DFT results

r²SCAN molecular dynamics gives the recoil ejection of Zn from the surface of hydroxylated wurtzite ZnO(0001), with 5.6 bridging OH per nm² (PKA: Zn with 4 Zn–O bonds to the surface, depth from topmost atom: 2.37 Å, direction: outward normal, cell: 1.08 nm², temperature: 0 K) (remark: not checked against measurements; may be off, as the trajectory didn't conserve energy well; it passes close to another atom) a threshold recoil energy for ejection of Zn as Zn(OH) of 12.0 eV.

r²SCAN molecular dynamics predicts that the recoil ejection of SiCl from the surface of Si0.5Ge0.5(100)-(2×1):H surface (initially one H per dimer atom) with HCl added at a coverage of 0.8 nm⁻² (outward normal recoil of the whole SiCl group, 1 Si-Si and 2 Si-Ge bonds to the surface, Si 1.93 Å below the highest atom, 1.22 nm² cell at 0 K) (remark: not checked against measurements; a weaker kick sends it skimming sideways, and might free it in the end; the threshold for a recoil of one of its atoms alone could be quite different) has an energy threshold for recoil-induced ejection (E_thr) of 8.53 eV and a ratio of threshold recoil energy to frozen-atom removal energy of 1.41.

r²SCAN molecular dynamics gives the recoil ejection of O from the surface of bare anatase TiO2(101) (outermost surface O, 2-fold coordinated to Ti, kicked straight out along the normal, lateral cell area 1.16 nm², 0 K) (remark: not checked against measurements) an energy threshold for recoil-induced ejection (E_thr) of 9.69 eV and a ratio of threshold recoil energy to frozen-atom removal energy of 1.14.

r²SCAN molecular dynamics predicts that the recoil ejection of O from the surface of monolayer of MoS2, then modified (S replaced by 2 O: 2.9 per nm²) (kick along the outward normal to the O atom, which has 1 O-Mo bond to the surface and is outermost, 1.40 nm² cell at 0 K) (remark: not checked against measurements) has an energy threshold for recoil-induced ejection (E_thr) of 7.14 eV and a ratio of threshold recoil energy to frozen-atom removal energy of 1.13.

r²SCAN molecular dynamics predicts that the recoil ejection of Ti from the surface of O-modified TiN(100) (11.2 O nm⁻² added to the bare surface) (outward normal recoil of Ti (1 Ti-N, 4 Ti-O surface bonds, depth 0.42 Å below the top atom), cell area 0.71 nm², 0 K) (remark: not checked against measurements; the free atom's calculated spin isn't the real one's) has an energy threshold for recoil-induced ejection (E_thr) of 22.5 eV and a ratio of threshold recoil energy to frozen-atom removal energy of 1.22.

r²SCAN molecular dynamics gives the recoil ejection of O from the surface of bixbyite In2O3(111) fluorinated with 3.4 bridging F per nm² (θ = 50° from the outward normal, φ random over open azimuths, O with 3 O-In surface bonds sitting 0.63 Å beneath the highest atom, 1.78 nm² cell, T = 0 K) (remark: not checked against measurements; it probably has to squeeze past another atom) an energy threshold for recoil-induced ejection (E_thr) of 7.27 eV and a ratio of threshold recoil energy to frozen-atom removal energy of 1.16.

r²SCAN molecular dynamics gives the recoil ejection of N from the surface of N-modified Mo(100) (2.5 N nm⁻² added to the bare surface) (outermost surface N, 5-fold coordinated to Mo, kicked straight out along the normal, lateral cell area 0.79 nm², 0 K) (remark: this method missed its lab check on differences between elements' cohesive energies; r2SCAN probably overstates the slab's magnetism) an energy threshold for recoil-induced ejection (E_thr) of 7.77 eV and a ratio of threshold recoil energy to frozen-atom removal energy of 1.01.

r²SCAN molecular dynamics predicts that the recoil ejection of HfCl from the surface of a-HfO2 dosed with 0.8 HCl per nm², starting from the bare surface (HfCl launched as a whole along the outward normal, its Hf having 5 bonds to surface O and lying 2.21 Å below the outermost atom, 1.19 nm² surface cell, T = 0 K) (remark: not checked against measurements; may be off, as the trajectory didn't conserve energy well; a learned potential made the glass; the threshold for a recoil of one of its atoms alone could be quite different) has a threshold recoil energy for ejection of Hf as HfClO2 of 24.7 eV.

r²SCAN molecular dynamics predicts that the recoil ejection of Sr from the surface of bare tetragonal SrTiO3(001), SrO-ended (PKA: Sr with 8 Sr–O bonds to the surface, depth from topmost atom: 0.19 Å, direction: outward normal, cell: 1.21 nm², temperature: 0 K) (remark: not checked against measurements) has an energy threshold for recoil-induced ejection (E_thr) of 11.4 eV and a ratio of threshold recoil energy to frozen-atom removal energy of 1.04.

r²SCAN molecular dynamics predicts that the recoil ejection of SiHCl2 from the surface of Si(110):H (1 H per top Si) + 2.4 HCl/nm² (whole SiHCl2 group kicked along the outward surface normal, 1 Si–Si bond to the surface, group's Si atom 1.19 Å below the topmost atom, 1.25 nm² cell, 0 K) (remark: this method missed its lab check on differences between elements' cohesive energies; the threshold for a recoil of one of its atoms alone could be quite different) has a threshold recoil energy for ejection of Si as SiHCl2(SiH2) of 6.12 eV.

r²SCAN molecular dynamics gives the recoil ejection of Br from the surface of rearranged form of amorphous InGaZnO4 with OH, then modified (OH replaced by Br: 0.9 per nm²) (kick along the outward normal to the Br atom, which has 1 Br-In bond to the surface and is outermost, 1.16 nm² cell at 0 K) (remark: not checked against measurements; it probably comes clear as an ion, and the cost of making it neutral is counted; a learned potential made the glass) an energy threshold for recoil-induced ejection (E_thr) of 4.33 eV and a ratio of threshold recoil energy to frozen-atom removal energy of 1.12.

r²SCAN molecular dynamics gives the recoil ejection of Al(OH) from the surface of hydroxylated α-Al2O3(0001), with 5.1 terminal OH and 5.1 bridging OH per nm² (Al(OH) launched as a whole along the outward normal, its Al having 3 bonds to surface O and lying 2.31 Å below the outermost atom, 1.37 nm² surface cell, T = 0 K) (remark: not checked against measurements; the threshold for a recoil of one of its atoms alone could be quite different) an energy threshold for recoil-induced ejection (E_thr) of 14.6 eV and a ratio of threshold recoil energy to frozen-atom removal energy of 1.32.

r²SCAN molecular dynamics predicts that the recoil ejection of F from the surface of AlN(10-10), with one F on each top Al and one H on each top N (kick along the outward normal to the F atom, which has 1 F-Al bond to the surface and is outermost, 0.93 nm² cell at 0 K) (remark: not checked against measurements) has an energy threshold for recoil-induced ejection (E_thr) of 7.84 eV and a ratio of threshold recoil energy to frozen-atom removal energy of 1.09.

r²SCAN molecular dynamics predicts that the recoil ejection of MgCl from the surface of initially bare MgO(100), with O replaced by 2 Cl at 0.7 per nm² (outward-normal kick to the whole MgCl group incl. shared ligands, 4 Mg-O and 3 Cl-Mg bonds to the surface, Mg 2.45 Å below the highest atom, 1.41 nm² cell, 0 K) (remark: not checked against measurements; the threshold for a recoil of one of its atoms alone could be quite different) has an energy threshold for recoil-induced ejection (E_thr) of 14.8 eV and a ratio of threshold recoil energy to frozen-atom removal energy of 1.39.

r²SCAN molecular dynamics gives the recoil ejection of WCl from the surface of Cl-modified W(110) (10.6 Cl nm⁻² added to the bare surface) (outward momentum normal to the surface imparted to the entire WCl moiety, attached via 10 W–W bonds with its W lying 2.38 Å beneath the topmost atom, 0.85 nm² simulation cell, 0 K) (remark: this method missed its lab check on differences between elements' cohesive energies; it passes close to another atom; the threshold for a recoil of one of its atoms alone could be quite different) an energy threshold for recoil-induced ejection (E_thr) of 10.6 eV and a ratio of threshold recoil energy to frozen-atom removal energy of 1.26.

r²SCAN molecular dynamics gives the recoil ejection of N from the surface of initially bare Cu(111), then modified (added N: 1.5 per nm²) (kick along the outward normal to the N atom, which has 3 N-Cu bonds to the surface and is outermost, 0.66 nm² cell at 0 K) (remark: this method missed its lab check on differences between elements' cohesive energies) an energy threshold for recoil-induced ejection (E_thr) of 3.69 eV and a ratio of threshold recoil energy to frozen-atom removal energy of 1.04.